At the transition-state theory on r2SCAN+rVV10 level, the etch step (*O)3SiF + Cl(g) → (*O)2SiClF + *O• (Cl• breaking the Si-O back bond, from the Si side) on α-cristobalite SiO2(101) with 4.9 F per nm² (1.63 nm² cell) (remark: this method missed its lab check on barriers; a lower path may exist; semilocal DFT tends to lower or remove radicals' barriers) shows a log₁₀ of the surface reaction rate constant k (s⁻¹) from the adsorbed state at 25 °C of -10.3 and a log₁₀ of the surface reaction rate constant k (s⁻¹) from the adsorbed state at 250 °C of -0.5. At the transition-state theory on RPBE//r2SCAN+rVV10 level, the reaction Cl* + H* → HCl(g) (recombinative desorption; both atoms leave one Ge atom) with both atoms from the first of two neighbouring top atoms that aren't dimerised (GeH-Cl and GeH-H) on 2×1-reconstructed Si(001) with a single atomic layer of Ge at the surface, otherwise H-saturated (2.36 nm² surface cell) (remark: r2SCAN+rVV10 missed its lab check on barriers) shows a log10 of the rate constant in s⁻¹ at 400 °C of 2.6, a log10 of the rate constant in s⁻¹ at 600 °C of 5.2, a log10 of the rate constant in s⁻¹ at 800 °C of 6.8 and a log10 of the rate constant in s⁻¹ at 1000 °C of 7.9. According to transition-state theory on rev-vdW-DF2//r2SCAN+rVV10, the etch step (*Si)GeI3 → *SiI + GeI2(g) (GeI2 leaving) on Si(111) with a monolayer of H (one on each outermost Si atom) (1.15 nm² surface cell) (remark: r2SCAN+rVV10 missed its lab check on barriers) has a log10(k/s⁻¹) for barrier crossing at 25 °C of -0.6, a log10(k/s⁻¹) for barrier crossing at 250 °C of 5.1 and a log10(k/s⁻¹) for barrier crossing at 600 °C of 8.2. According to transition-state theory on HSE06-D3(BJ)//r2SCAN+rVV10 with a ωB97M-V cluster correction, the etch step (*Ge)2(*GeH)GeF + HF(g) + H2O(g) → (*Ge)(*GeH)GeF2 + *GeH + H2O(g) (HF breaking the Ge-Ge back bond, with H2O as the proton's relay) on dimerized Ge(100)-(2×1) with one terminal Ge-H bond per dimer atom (1.28 nm² surface cell) (remark: r2SCAN+rVV10 missed its lab check on barriers) has a log₁₀ of the surface reaction rate constant k (s⁻¹) from the adsorbed state at 25 °C of -17.3, a log₁₀ of the surface reaction rate constant k (s⁻¹) from the adsorbed state at 250 °C of -4.4 and a log₁₀ of the surface reaction rate constant k (s⁻¹) from the adsorbed state at 600 °C of 2.4. At the transition-state theory on ωB97M-V//r2SCAN+rVV10 level, the reaction SiH3* + H* → SiH2* + H2(g) (elimination from an adsorbed fragment; the group's H leaves with the other site's H, and its Si atom bonds to that site) at two neighbouring atoms of a step's edge (C-SiH3 and C-H) on 4H-SiC(0001) with bilayer-height steps and H termination away from the reaction site (2.62 nm² surface cell) (remark: not checked against measurements) shows a log10 k_IS→TS (k in s⁻¹, IS = start of the path) at 1100 °C of 0.8, a log10 k_IS→TS (k in s⁻¹, IS = start of the path) at 1350 °C of 2.8 and a log10 k_IS→TS (k in s⁻¹, IS = start of the path) at 1600 °C of 4.3. According to transition-state theory on HSE06-D3(BJ)//r2SCAN+rVV10, the etch step (*N)2(*NH)Si(OH) + HF(g) + H2O(g) → (*N)2(*NH)SiF + H2O(g) + H2O(g) (HF replacing OH, with H2O as the proton's relay) on (0001) surface of β-Si3N4 terminated by NH2 (6.0 nm⁻²) and NH (6.0 nm⁻²) (1.50 nm² surface cell) (remark: r2SCAN+rVV10 missed its lab check on barriers; a higher saddle may lie on the way) has a log₁₀ of the surface reaction rate constant k (s⁻¹) from the adsorbed state at 25 °C of -18.4, a log₁₀ of the surface reaction rate constant k (s⁻¹) from the adsorbed state at 250 °C of -5.7 and a log₁₀ of the surface reaction rate constant k (s⁻¹) from the adsorbed state at 600 °C of 1.1. At the transition-state theory on HSE06-D3(BJ)//r2SCAN+rVV10 level, the reaction N-AlEt2* + N2H4 → N-AlEt(NHNH2)* + C2H6 (co-reactant's ligand exchange; following N-H* + AlEt3 → N-AlEt2* + C2H6; the grafted Al is bonded to one N and one NH2 of the surface) on NH2- and H-covered AlN(10-10), each outermost Al bearing one NH2 and each outermost N one H (0.93 nm² surface cell) (remark: r2SCAN+rVV10 missed its lab check on barriers) shows a log10 k (s⁻¹) for barrier crossing from the adsorbed state, 100 °C of -6.2, a log10 k (s⁻¹) for barrier crossing from the adsorbed state, 200 °C of -2.3, a log10 k (s⁻¹) for barrier crossing from the adsorbed state, 300 °C of 0.3 and a log10 k (s⁻¹) for barrier crossing from the adsorbed state, 400 °C of 2.1. According to transition-state theory on r2SCAN+rVV10, the reaction O-H* + ZnEt2 → O-ZnEt* + C2H6 (first ligand exchange) on hydroxylated monoclinic HfO2(-111) with 2.3×10¹⁴ cm⁻² terminal and 2.3×10¹⁴ cm⁻² bridging OH groups (1.31 nm² surface cell) (remark: this method missed its lab check on barriers; a higher saddle may lie on the way) has a log10 k (s⁻¹) for barrier crossing from the adsorbed state, 100 °C of 0.6, a log10 k (s⁻¹) for barrier crossing from the adsorbed state, 200 °C of 3.3, a log10 k (s⁻¹) for barrier crossing from the adsorbed state, 300 °C of 5.0 and a log10 k (s⁻¹) for barrier crossing from the adsorbed state, 400 °C of 6.2. At the transition-state theory on r2SCAN+rVV10 level, the etch step *Ti + *Cl → TiCl(g) (the Ti is an adatom, and takes Cl from the terrace) on Ti(0001) with 0.8×10¹⁴ Cl/cm² on its terrace (1.19 nm² surface cell) (remark: not checked against measurements; r2SCAN+rVV10's magnetism here may be an artefact; the products lie above the transition state; the saddle may be that of another motion) shows a log10 of the rate constant for crossing the barrier (in s⁻¹) at 25 °C of 8.7, a log10 of the rate constant for crossing the barrier (in s⁻¹) at 250 °C of 10.3 and a log10 of the rate constant for crossing the barrier (in s⁻¹) at 600 °C of 11.2.